{"formula": "Sc_Ga–V_N complex at the 180° (10-10) domain wall in wurtzite GaN", "case": "inversion domain boundary of zigzag IDB* type, charge state +1, defect occupying (0.333, 0.667, 0) and (-0.333, 0.333, 0) in paraelectric-cell coordinates, wall area per defect 99 Å², wall advancing as a flat plane", "xc": "r²SCAN on r²SCAN+rVV10 geometries", "remark": "not checked against measurements", "barrier for the same area of wall without the defect [eV]": 3.418}
{"formula": "Mg_Li at the 180° (11-20) DW in R3c-LiNbO₃", "case": "Y wall, defect charged +1, at (0.25, 0.25, 0.25) of the rhombohedral cell of the unpolarized parent, 82 Å² of wall for each defect", "xc": "r²SCAN+rVV10", "remark": "not checked against measurements", "barrier for the same area of wall without the defect [eV]": 0.212}
{"formula": "wurtzite AlN with O replacing N at the 180° domain wall on (10-10)", "case": "IDB* boundary (zigzag), defect carrying charge +1, sheet density of one defect per 185 Å², wall translated with a flat profile", "xc": "LDA on r²SCAN+rVV10 geometries", "remark": "not checked against measurements", "barrier for the same area of wall without the defect [eV]": 5.791}
{"formula": "Al-for-Ti substitution at the (100) 180° domain wall of tetragonal PbTiO₃", "case": "a and b locked to those of SrTiO₃, defect with q = -1 at (0.5, 0.5, 0.5) (non-polar parent cell, fractional), A_wall = 65 Å² per defect, flat-wall switching path", "xc": "LDA on r²SCAN+rVV10 geometries", "remark": "not checked against measurements; may not be converged with the cell's length", "barrier for the same area of wall without the defect [eV]": 0.360}
{"formula": "Y in place of Hf at the 180° domain wall on (010) in polar orthorhombic (Pca21) HfO2", "case": "with the tetragonal pattern reversed and the polar layers in register, which is locally Pbca, at +1% biaxial strain across the polar axis, charge -1, defect at (0, 0, 0) of the non-polar parent's cell, one defect per 53 Å² of wall, wall moving with oxygen crossing the cation plane", "xc": "HSE06 on r²SCAN+rVV10 geometries", "remark": "not checked against measurements", "barrier for the same area of wall without the defect [eV]": 0.973}
{"formula": "Al_Hf–V_O pair at the 180° domain wall lying in the (010) plane of the polar o-phase (Pca2₁) of Hf₀.₅Zr₀.₅O₂", "case": "one defect pair of net charge +1 per 53 Å² of wall, located at (0, 0, 0) and (0.25, -0.25, 0.25) of the non-polar parent cell, 3-coordinate oxygen site, cation species alternating plane by plane along c, tetragonal pattern conserved, polar layers in registry, oxygen remaining in its tetrahedral cation cage during wall motion", "xc": "r²SCAN on r²SCAN+rVV10 geometries", "remark": "not checked against measurements", "barrier for the same area of wall without the defect [eV]": 0.158}
{"formula": "wurtzite AlN with Hf replacing Al at the 180° domain wall on (10-10)", "case": "IDB* boundary (zigzag), defect carrying charge +1, sheet density of one defect per 93 Å², wall translated with a flat profile", "xc": "PBEsol on r²SCAN+rVV10 geometries", "remark": "not checked against measurements", "barrier for the same area of wall without the defect [eV]": 2.868}
{"formula": "Al in place of Hf paired with a vacancy of O at the 180° domain wall on (010) in polar orthorhombic (Pca21) HfO2", "case": "with the tetragonal pattern reversed and the polar layers in register, which is locally Pbca, charge +1, defect at (0, 0, 0) and (-0.25, -0.25, -0.25) of the non-polar parent's cell, 3-fold O site, one defect per 53 Å² of wall, wall moving with oxygen crossing the cation plane", "xc": "LDA on r²SCAN+rVV10 geometries", "remark": "not checked against measurements", "barrier for the same area of wall without the defect [eV]": 0.840}
{"formula": "nitrogen substituted on the oxygen site at the 180° domain wall on (010) in ferroelectric Pca2_1 Hf₀.₅Zr₀.₅O₂", "case": "with tetragonal displacements continuing across the wall and no slip of the polar layers, alternating cation planes normal to c, charge state -1, 3-fold coordinated oxygen site at (0.25, 0.75, 0.25) in reduced coordinates of the nonpolar parent, 53 Å² of wall per defect, wall motion keeping oxygen in its tetrahedral cation cage", "xc": "r²SCAN+rVV10", "remark": "not checked against measurements", "barrier for the same area of wall without the defect [eV]": 0.141}
{"formula": "hydrogen substituted on the oxygen site at the 180° domain wall on (010) in ferroelectric Pca2_1 Hf₀.₅Zr₀.₅O₂", "case": "wall: locally Pbca with tetragonal pattern reversed and polar layers in register, cation order: alternating planes along c, charge: +1, defect position: (0.25, 0.75, 0.25) in nonpolar parent cell, site: O (CN 3), wall area per defect: 53 Å², wall motion: O crosses cation plane", "xc": "HSE06 on r²SCAN+rVV10 geometries", "remark": "not checked against measurements", "barrier for the same area of wall without the defect [eV]": 0.849}
{"formula": "La-on-Hf substitutional defect at a head-to-tail 90° domain wall parallel to (011) in polar o-phase (Pca21) Hf₀.₅Zr₀.₅O₂", "case": "a twin that exchanges b and c, by the operation (a,c,b), cations ordered in planes that alternate along a, charge -1, defect at (0, 0, 0) of the non-polar parent's cell, one defect per 75 Å² of wall, wall moving with oxygen staying in its cation tetrahedron", "xc": "r²SCAN+rVV10", "remark": "not checked against measurements", "barrier for the same area of wall without the defect [eV]": 0.067}
{"formula": "Y_Hf–V_O pair at the 180° domain wall lying in the (010) plane of the polar o-phase (Pca2₁) of Hf₀.₅Zr₀.₅O₂", "case": "one defect pair of net charge +1 per 53 Å² of wall, located at (0, 0, 0) and (-0.25, -0.25, 0.25) of the non-polar parent cell, 3-coordinate oxygen site, cation species alternating plane by plane along c, tetragonal pattern conserved, polar layers in registry, oxygen remaining in its tetrahedral cation cage during wall motion", "xc": "HSE06 on r²SCAN+rVV10 geometries", "remark": "not checked against measurements", "barrier for the same area of wall without the defect [eV]": 0.145}
{"formula": "Hi⁺ bonded to O at the 180° domain boundary on the (100) plane in polar Pca2₁ HfO₂", "case": "with the tetragonal pattern reversed and the polar layers in register, charge +1, defect at (0.25, 0.75, 0.25) of the non-polar parent's cell, 3-fold O site, one defect per 51 Å² of wall, wall moving with oxygen crossing the cation plane", "xc": "PBEsol on r²SCAN+rVV10 geometries", "remark": "not checked against measurements", "barrier for the same area of wall without the defect [eV]": 0.103}
{"formula": "a vacancy of N at the 180° domain wall on (10-10) in wurtzite AlN", "case": "the zigzag inversion boundary IDB*, at -2% biaxial strain across the polar axis, charge +1, one defect per 92 Å² of wall, wall moving held flat", "xc": "PBEsol on r²SCAN+rVV10 geometries", "remark": "not checked against measurements", "barrier for the same area of wall without the defect [eV]": 3.561}
{"formula": "Ga vacancy complexed with substitutional O on the N site at the 180° (21-30) domain wall in wurtzite GaN", "case": "IDB* structure, kink-kink separation 2.5 cells, kink-mediated wall motion using the existing kinks, charge q = -2, defect at (0.333, 0.667, 0) + (-0.333, 0.333, 0) in nonpolar-parent fractional coordinates, areal density 1/(87 Å²) on the wall", "xc": "r²SCAN on r²SCAN+rVV10 geometries", "remark": "not checked against measurements", "barrier for the same area of wall without the defect [eV]": 1.135}
{"formula": "wurtzite AlN with C replacing N at the 180° domain wall on (10-10)", "case": "motion of a zigzag IDB* constrained to be planar, biaxial basal strain Δa/a = +4%, one defect (q = -1) in each 94 Å² of wall", "xc": "r²SCAN on r²SCAN+rVV10 geometries", "remark": "not checked against measurements", "barrier for the same area of wall without the defect [eV]": 2.039}